First-principles data

PH₃ adsorbed on the clean Cu(110) surface (molecular adsorption, coverage 0.93 nm⁻²) was studied in RPBE (remark: the same calculation in r2SCAN+rVV10 missed its lab check), where its electronic adsorption energy ΔE_ads, exothermic negative equals -0.48 eV. Within rev-vdW-DF2//r2SCAN+rVV10, acetylacetone (enol) adsorbed on α-quartz SiO2(10-10) with 7.6 vicinal silanols per nm² (molecular adsorption, coverage 0.76 nm⁻²) (remark: the same calculation in r2SCAN+rVV10 missed its lab check) is found to have an electronic adsorption energy ΔE_ads, exothermic negative of -0.71 eV. pyridine adsorbed on GaAs(100)-(2×2), ending in As-S pairs (coverage 0.78 per nm², intact) was studied in r2SCAN+rVV10 (remark: not checked against measurements), where its electronic adsorption energy ΔE_ads, exothermic negative equals -0.86 eV. Within RPBE-D3//r2SCAN+rVV10, atomic nitrogen on hydrogen-terminated germanium (110) with one hydrogen per top-layer germanium atom (coverage of 0.74 nm⁻²) (remark: not checked against measurements; at best metastable, as a reacted form is lower in r2SCAN+rVV10; a bond of the surface opens) is found to have an electronic adsorption energy ΔE_ads, exothermic negative of -2.87 eV and an Ead referenced to 0.5 N₂ of 2.19 eV. adsorbed O₂ on Rh(211) with preadsorbed O at 7.5 atoms/nm² (slab area 1.07 × 10⁻¹⁴ cm² per cell) was studied in rev-vdW-DF2 (remark: this method missed its lab check on clean surfaces; an adsorbed state may be short-lived), where its adsorbate binding energy (negative = attractive) equals -1.27 eV. Within ωB97M-V//r2SCAN+rVV10, BCl₃ on clean α-Al₂O₃(11̄02) (molecular adsorption, coverage 0.82 nm⁻²) (remark: not checked against measurements) is found to have an electronic adsorption energy ΔE_ads, exothermic negative of -2.86 eV. Within optB88-vdW//rev-vdW-DF2, SiCl₄ adsorbed on Si-terminated NbSi₂(101̄2) precovered with 16.3 F per nm² (slab area 1.53 × 10⁻¹⁴ cm² per cell) (remark: the same calculation in rev-vdW-DF2 missed its lab check on clean surfaces; the surface itself rearranges; the layer rearranges into a lower form than its reference; the layer has a lower arrangement that the search missed; may include a further rebuilding of the surface) is found to have an adsorbate binding energy (negative = attractive) of -0.46 eV and a weakening of adsorption relative to the clean surface (positive if weaker) of 0.05 eV. CF₂ on a suspended single layer of MoSe₂ (molecular adsorption, coverage 0.66 nm⁻²) was studied in rev-vdW-DF2//r2SCAN+rVV10 (remark: not checked against measurements), where its electronic adsorption energy ΔE_ads, exothermic negative equals -0.17 eV. RhF₆ adsorbed on Si-terminated MnP-structured RhSi(011) (b < a < c) precovered with 12.6 Si nm⁻² (slab area 1.58 × 10⁻¹⁴ cm² per cell) was studied in rev-vdW-DF2 (remark: this method missed its lab check on clean surfaces; the surface itself rearranges; the layer rearranges into a higher form than its reference, and a lower one may exist; an adsorbed state may be short-lived; it may split as it lands; the search may have missed a lower arrangement of the layer), where its adsorbate binding energy (negative = attractive) equals -7.79 eV. Within RPBE-D3//r2SCAN+rVV10, Zr(NEtMe)4 adsorbed on chlorinated rutile TiO2(110), with 2.6 terminal Cl and 2.6 bridging Cl per nm² (molecular adsorption, coverage 0.44 nm⁻²) (remark: not checked against measurements; its spin isn't that in which it was relaxed; the gap nearly closes, so it's sensitive to the cell and method; depends on the slab's thickness) is found to have an electronic adsorption energy ΔE_ads, exothermic negative of -1.49 eV. CH₃OH/Ru(101̄5) precovered with p-cymene at a density of 0.6 nm⁻² (1.69 nm² cell, cymene: p-cymene) was studied in rev-vdW-DF2 (remark: this method missed its lab check on clean surfaces; the search may have missed a lower arrangement of the layer), where its adsorbate binding energy (negative = attractive) equals -0.94 eV. Within r2SCAN+rVV10//rev-vdW-DF2, single Cl atom adsorbed on θ-CuAl₂(001) (Al termination) bearing 19.2 preadsorbed H per nm² (slab area 1.46 × 10⁻¹⁴ cm² per cell) (remark: the same calculation in rev-vdW-DF2 missed its lab check on clean surfaces; the surface itself rearranges) is found to have an adsorbate binding energy (negative = attractive) of -4.01 eV and a weakening of adsorption relative to the clean surface (positive if weaker) of -0.09 eV. Within RPBE//rev-vdW-DF2, Ni(CH2CHCH2)2 adsorbed on Ni-terminated δ-Ni2Si(100) (axes b < a < c) precovered with 4.8 I per nm² (1.05 nm² cell) (remark: the same calculation in rev-vdW-DF2 missed its lab check on clean surfaces; close to its periodic image, so may depend on the cell's size) is found to have an adsorbate binding energy (negative = attractive) of 1.23 eV. Within RPBE//rev-vdW-DF2, Si₂H₆ on the (111) face of iridium precovered by N,N′-dimethylacetamidinate at 2.5 per nm² (1.61 nm² cell, Me-amd: N,N'-dimethylacetamidinate) (remark: the same calculation in rev-vdW-DF2 missed its lab check on clean surfaces; it may split as it lands) is found to have an adsorbate binding energy (negative = attractive) of 0.37 eV. WF6 adsorbed on bare InAs(110) (coverage 0.64 per nm², intact) was studied in RPBE-D3//r2SCAN+rVV10 (remark: the same calculation in r2SCAN+rVV10 missed its lab check), where its electronic adsorption energy ΔE_ads, exothermic negative equals -0.32 eV. Within RPBE//rev-vdW-DF2, Mo((CH3)3CN)2(N(CH3)2)2 adsorbed on Mo(321) precovered with 7.8 H per nm² (slab area 1.67 × 10⁻¹⁴ cm² per cell) (remark: the same calculation in rev-vdW-DF2 missed its lab check on clean surfaces) is found to have an adsorbate binding energy (negative = attractive) of 0.20 eV. Mo(C6H6)2 adsorbed on bare θ-TaN(0001), ending in Ta (coverage 1.12 per nm², intact) was studied in vdW-DF2 (remark: the same calculation in r2SCAN+rVV10 missed its lab check; partly dissociated, with a bond stretched by over 18%; the surface is metastable, as it has a lower form), where its electronic adsorption energy ΔE_ads, exothermic negative equals -2.67 eV. CH3F adsorbed on Si/Ti-terminated C54-TiSi2(131) (axes a < b < c) was studied in optB88-vdW//rev-vdW-DF2 (remark: the same calculation in rev-vdW-DF2 missed its lab check), where its adsorbate binding energy (negative = attractive) equals -0.86 eV and its E_form (ref. CH₄(g), HF(g), H₂(g)) equals 0.22 eV. Within vdW-DF2, RuCp2 adsorbed on bare tetragonal W2N(001), of the β-Mo2N type (molecular adsorption, coverage 0.68 nm⁻²) (remark: the same calculation in r2SCAN+rVV10 missed its lab check; partly dissociated, with a bond stretched by over 18%; the surface is metastable, as it has a lower form) is found to have an electronic adsorption energy ΔE_ads, exothermic negative of -2.37 eV. Within optB88-vdW//rev-vdW-DF2, atomic Cl adsorbed on Ni/Si-terminated NiSi(111) precovered with 1.9 dmap per nm² (1.54 nm² cell, dmap: 1-dimethylamino-2-propoxide) (remark: the same calculation in rev-vdW-DF2 missed its lab check on clean surfaces; the layer has a lower arrangement that the search missed) is found to have an adsorbate binding energy (negative = attractive) of -3.85 eV. O2 adsorbed on diamond(111), with one H on each top C atom (coverage 1.14 per nm², intact) was studied in rev-vdW-DF2//r2SCAN+rVV10 (remark: not checked against measurements; the gap nearly closes, so it's sensitive to the cell and method), where its electronic adsorption energy ΔE_ads, exothermic negative equals -0.10 eV. Within RPBE//rev-vdW-DF2, HCl adsorbed on Si-terminated CoSi2(111) precovered with 10.8 H per nm² (1.12 nm² cell) (remark: the same calculation in rev-vdW-DF2 missed its lab check on clean surfaces) is found to have an adsorbate binding energy (negative = attractive) of 0.02 eV and a weakening of adsorption relative to the clean surface (positive if weaker) of 0.02 eV. Within HSE06-D3//r2SCAN+rVV10, SiH2(NHtBu)2 adsorbed on bare β-Ga2O3(010) (coverage 0.49 per nm², intact) (remark: not checked against measurements; the surface is metastable, as it has a lower form; at best metastable, as a reacted form is lower in r2SCAN+rVV10; a bond of the surface opens) is found to have an electronic adsorption energy ΔE_ads, exothermic negative of -3.58 eV. Within rev-vdW-DF2, ScCp2Cl adsorbed on Al/Sc-terminated Al3Sc(111) precovered with 10.3 H per nm² (2.03 nm² cell) (remark: this method missed its lab check on clean surfaces) is found to have an adsorbate binding energy (negative = attractive) of -1.15 eV and a weakening of adsorption relative to the clean surface (positive if weaker) of 0.25 eV.